Simulation summary

| Crystal | Case | Method | Remark | Result |
|---|---|---|---|---|
| pristine TiN(100) | reaction Ru(EtCp)(dmpd) → Ru(EtCp)* + dmpd* (Ru(EtCp)(dmpd) = (2,4-dimethylpentadienyl)(ethylcyclopentadienyl)ruthenium) at a full inhibitor layer of acetic acid (bound by AcOH → C2H3O2* + ½ H2; 5.6 per nm²), 1.78 nm² supercell | optB88-vdW//r2SCAN+rVV10 | not checked against measurements; from a constrained structure, not a true saddle | transition-state energy referenced to the reactants at infinite separation 6.36 eV; shift of the transition-state energy by the inhibitor, inhibited less uninhibited surface, each at its best site 6.37 eV |
| single W adatom on β-Si3N4(10-10) with 4.5 NH2 and 4.5 NH per nm² | unreacted on the surface | HSE06+D3(BJ)//r2SCAN+rVV10 | the same calculation in r2SCAN+rVV10 missed its lab check; may include a change of the surface itself; rests on an intact structure that is metastable against reacting with the surface | E_bind vs. free atom (> 0 if bound) 1.21 eV |
| pristine AlN(10-10) surface | etch step *NH2 + *NH → *N + NH3(g) (NH3 forming from NH2 and a neighbouring NH; once the site has reacted with 3 HF), 0.93 nm² surface cell | transition-state theory on HSE06-D3(BJ)//r2SCAN+rVV10 | not checked against measurements; the initial surface may have a lower form; the products lie above the transition state | log10 k for crossing the barrier at 25 °C (k in s⁻¹) -38.8; log10 k for crossing the barrier at 250 °C (k in s⁻¹) -16.3; log10 k for crossing the barrier at 600 °C (k in s⁻¹) -4.3 |
| amorphous-phase HfSiO4 | one Kr atom, static, min.-energy site, 1 cell, d(center–nearest atom) = 3.32 Å in pristine glass, min. contact d(Kr···O) = 3.38 Å | r2SCAN+rVV10 | a learned potential made the glass | QTAIM charge of Kr 0.01 e; largest shift in position of a host atom 0.08 Å; glass-network distortion energy ΔE_dist 0.00 eV |
| reaction IrCp(CO)2(g) + 5/8 N2H4(g) → Ir(s) + 3/4 CpH(g) + 5/4 HCN(g) + 2 CO(g) + 7/8 H2(g) | - | rev-vdW-DF2 | this method missed its lab check, putting depositions too far uphill | reaction energy without zero-point or thermal corrections 2.50 eV; reaction Gibbs energy at 200 °C with all gaseous species at partial pressures of 1 bar -0.16 eV; reaction Gibbs energy at 300 °C with all gaseous species at partial pressures of 1 bar -0.63 eV; reaction Gibbs energy at 400 °C with all gaseous species at partial pressures of 1 bar -1.09 eV |
| antiferrodistortive strontium titanate | V_Sr center, charge -1, spin 1/2, about C1 symmetry, nucleus: Sr with 12 O at 2.55 to 3.03 Å, 3.03 Å from the atom with the most spin | DFT-HSE06 | this charge is never the stable one; some of the distortion may be the host's own; the isotropic part lacks core polarization | ⁸⁷Sr Fermi contact constant a 3.24 MHz; axial hyperfine constant b(⁸⁷Sr) (with A∥ = a + 2b) -0.05 MHz |
| amorphous Ga-Zn-O with Ga:Zn = 1:1 | O atom (bonded to 1 Ga and 2 Zn at 1.86 to 1.93 Å), sample 2, generated by quenching, no defect introduced | HSE06 on r2SCAN geometries | such values missed their lab check; a learned potential made the glass | NQCC C_Q for ¹⁷O 4.86 MHz |
| S-decorated O vacancy near the interface of amorphous SiO2 on amorphous InGaZnO4 | within non-crystalline InGaZnO4, 0.8 Å from interface no. 1 | DFT-r2SCAN | one site in one model; a lower structure may be missing; not checked against measurements | detachment energy of sulfur as a free atom, with the charge state staying at +2 2.39 eV; binding energy Eb referenced to an isolated S atom, positive for a bound state, for the Fermi level at the conduction band minimum of amorphous InGaZnO4 3.74 eV |
| gaseous CoI(CO)3 | name: tricarbonyliodocobalt | r2SCAN-D4//ωB97X-D3(BJ) | not checked against measurements; probably a little low, as the bonds to iodine come out too short | E(neutral) − E(anion) at the anion's equilibrium geometry 2.78 eV |
| single Ag-for-Co substitution 0.2 Å under the mixed Al–Co termination of CoAl(110) | - | RPBE on rescaled rev-vdW-DF2 geometries | the same calculation in rev-vdW-DF2 missed its lab check on pure metals | Ag-on-Co substitutional formation energy E_form with chemical potentials from the elemental solids (Co ferromagnetic) 0.06 eV; E_segr from a like site at 4.1 Å depth to this site (negative if exothermic) -1.91 eV |
| inward diffusion of O at the Nb(110) surface | 1.6 O atoms/nm², from its most stable site on the surface to that up to 2.15 Å deep | BEEF-vdW + harmonic transition-state theory on rescaled rev-vdW-DF2 geometries and vibrations | - | log₁₀ rate constant (s⁻¹) at 200 °C -6.7; log₁₀ rate constant (s⁻¹) at 300 °C -3.3; log₁₀ rate constant (s⁻¹) at 400 °C -0.9 |
| non-crystalline In–Ga–Zn oxide with [In]:[Ga]:[Zn] = 2:1:1 | nearest metal to an H on metal at an O vacancy holding one H (charge -1; with two electrons trapped on metals) | DFT-r2SCAN | such values missed their lab check; a learned potential made the glass; most sites may ionize in a larger cell; some sites aren't minima in HSE06; some sites include a lasting rearrangement of the glass; most sites are probably less stable than at charge +1 | arithmetic mean of the unsigned ⁷¹Ga quadrupole couplings C_Q (eQV_zz/h) at 6 such gallium sites 20.7 MHz; lowest absolute value of e²qQ/h (C_Q) for ⁷¹Ga among 6 such sites occupied by gallium 13.6 MHz; magnitude of the strongest ⁷¹Ga NMR quadrupolar coupling C_Q among 6 such Ga sites 27.8 MHz; 1σ width of the distribution of ⁷¹Ga quadrupolar coupling magnitudes C_Q over 6 sites where that atom is gallium 5.8 MHz |